Computed values

Compound & Space group & Case & Theory & Remark & Result \\
\hline
cubic Rh₃Ga & Pm3̄m & - & MS0 & - & DOS near EF (about ±0.2 eV) 0.913 states/eV per atom; average band velocity magnitude at EF 3.290 10⁵ m/s \\
orthorhombic HfZrCo₂Zn & Imm2 & under uniaxial strain of +0.75% in the [010] direction & DFT-HSE06 & - & DOS near EF (about ±0.2 eV) 0.533 states/eV per atom; strain energy per atom 0.533 meV atom⁻¹; σ (uniaxial, tension positive) 1.515 GPa \\
monoclinic PtPdIn & C2/m & applied [010]–[001] shear of +5.4% & HISS & - & DOS near EF (about ±0.2 eV) 0.230 states/eV per atom; strain energy per atom 10.53 meV atom⁻¹; shear stress component 3.775 GPa \\
trigonal Y₃C₂ & P3̄m1 & - & DFT-r2SCAN & - & DOS near EF (about ±0.2 eV) 0.325 states/eV per atom; polarization-averaged intraband plasma energy 2.025 eV; free-carrier plasma energy in the ab plane 2.423 eV; ħω_p,c 0.748 eV; direction-averaged ρλ 39.68 10⁻¹⁶ Ω m²; resistivity–mean free path product in the basal plane 27.76 10⁻¹⁶ Ω m² \\
rhombohedral AgInSe₂ & R3̄m & +0.75% biaxial strain parallel to (112̄0) & optB88-vdW & - & DOS near EF (about ±0.2 eV) 0.343 states/eV per atom; average band velocity magnitude at EF 3.942 10⁵ m/s \\
tetragonal HfNbPd & P4/nmm & - & mBEEF & - & DOS near EF (about ±0.2 eV) 0.708 states/eV per atom \\
orthorhombic Ba₂GaSn & Amm2 & - & DFT-PBEsol & - & DOS near EF (about ±0.2 eV) 0.818 states/eV per atom; average band velocity magnitude at EF 2.207 10⁵ m/s; Voigt–Reuss–Hill shear modulus 15.16 GPa; Young's modulus (Voigt–Reuss–Hill average) 38.35 GPa; polarization-averaged intraband plasma energy 1.829 eV; direction-averaged ρλ 37.49 10⁻¹⁶ Ω m² \\
orthorhombic BaPdZn₂Ge & Imm2 & pressurized to 2 GPa & DFT-PBEsol & - & DOS near EF (about ±0.2 eV) 0.387 states/eV per atom \\
trigonal Nb₂C & P3̄m1 & +0.8% biaxial strain parallel to (101̄0) & DFT-r2SCAN & - & DOS near EF (about ±0.2 eV) 0.326 states/eV per atom; average band velocity magnitude at EF 3.376 10⁵ m/s; strain energy per atom 2.411 meV atom⁻¹; direction-averaged in-plane stress σip (positive for tension) 3.350 GPa \\
tetragonal CaLa₂InN & P4/mmm & in the SrLa₂InN lattice & MS-B86bl & - & DOS near EF (about ±0.2 eV) 0.442 states/eV per atom \\
tetragonal YTiIr₂ & P4/mmm & - & SCAN+rVV10 & - & DOS near EF (about ±0.2 eV) 0.731 states/eV per atom; average band velocity magnitude at EF 3.292 10⁵ m/s \\
rhombohedral CaLaZr₂O₆ & R32 & - & DFT-HSE06 & - & DOS near EF (about ±0.2 eV) 0.295 states/eV per atom \\
rhombohedral Hf₂InN & R3m & - & DFT (LDA) & - & DOS near EF (about ±0.2 eV) 0.376 states/eV per atom; average band velocity magnitude at EF 4.531 10⁵ m/s \\
LaAuSb & P63mc & - & N12 & doubtful: it relaxed to a cell whose proportions differ from the given one's by over 8% & DOS near EF (about ±0.2 eV) 0.852 states/eV per atom \\
tetragonal Ti₃WNi₂ & P4/mmm & in the Ti₃WIr₂ lattice & DFT-PBEsol & - & DOS near EF (about ±0.2 eV) 1.198 states/eV per atom; polarization-averaged intraband plasma energy 4.346 eV; free-carrier plasma energy in the ab plane 4.564 eV; ħω_p,c 3.873 eV; direction-averaged ρλ 8.005 10⁻¹⁶ Ω m²; resistivity–mean free path product in the basal plane 7.154 10⁻¹⁶ Ω m² \\
L12-ordered Au₃Cu & - & - & SOGGA & doubtful & DOS near EF (about ±0.2 eV) 0.310 states/eV per atom \\
RhPdAs & P4/nmm & - & HISS & - & DOS near EF (about ±0.2 eV) 0.113 states/eV per atom; Voigt–Reuss–Hill shear modulus 59.52 GPa; Young's modulus (Voigt–Reuss–Hill average) 160.5 GPa; second-order elastic constant C11 239.8 GPa; second-order elastic constant C12 133.6 GPa; second-order elastic constant C13 130.1 GPa \\
trigonal VTi₂SiC₄ & P3m1 & under uniaxial strain of -0.5% in the [112̄0] direction & HSE12s & - & DOS near EF (about ±0.2 eV) 0.195 states/eV per atom; strain energy per atom 0.257 meV atom⁻¹; σ (uniaxial, tension positive) -1.390 GPa \\
B19 WIr & - & +1.6% biaxial strain parallel to (001) & TM & - & DOS near EF (about ±0.2 eV) 0.611 states/eV per atom; average band velocity magnitude at EF 5.722 10⁵ m/s; strain energy per atom 17.19 meV atom⁻¹; direction-averaged in-plane stress σip (positive for tension) 11.57 GPa \\
trigonal Mo₂N & P3̄1m & - & DFT-HSE06 & - & DOS near EF (about ±0.2 eV) 0.475 states/eV per atom \\
orthorhombic W₂Nb & Cmcm & +2.4% biaxial strain parallel to (100) & MS2 & - & DOS near EF (about ±0.2 eV) 0.460 states/eV per atom \\
orthorhombic PtAuCuZn & Pmmm & - & rev-vdW-DF2 & - & DOS near EF (about ±0.2 eV) 0.197 states/eV per atom; average band velocity magnitude at EF 7.489 10⁵ m/s \\
orthorhombic TaW₃Ru₂ & Cmmm & - & MGGAC & - & DOS near EF (about ±0.2 eV) 0.968 states/eV per atom \\
cubic RhCu₂Al & F4̄3m & - & BEEF-vdW & - & DOS near EF (about ±0.2 eV) 0.444 states/eV per atom; average band velocity magnitude at EF 6.521 10⁵ m/s; polarization-averaged intraband plasma energy 6.659 eV; direction-averaged ρλ 8.418 10⁻¹⁶ Ω m² \\